First-principles data

[PET-OMAD-S (machine-learned potential)] CuSrBaGe in #160, (11-20) slab, 6.5 Å thick: surface energy σ = 0.6 J/m²
[PBEsol] Ni2Co6Fe in #71, (110) slab, 9.3 Å thick: surface energy σ = 3.0 J/m²
[MS-B86bl] CuPtZr4 in #123, (110) slab, 9.3 Å thick (remark: doubtful: it includes the strain energy of another functional's geometry): surface energy σ = 1.7 J/m²
[MACE-MPA-0+D3(BJ) (machine-learned potential)] MgAg2SiS4 in I-42m, (100) surface, 11.0 Å film: surface energy σ = 0.9 J/m²